DFT results

LaAlO3 (R-3c), interstitial Mn diffusion, rhombohedral, q=0, unpaired electrons: 1 by r2SCAN meta-GGA → migration barrier along [1 2 -1] 2.15 eV, upper bound on the 3D migration barrier 2.26 eV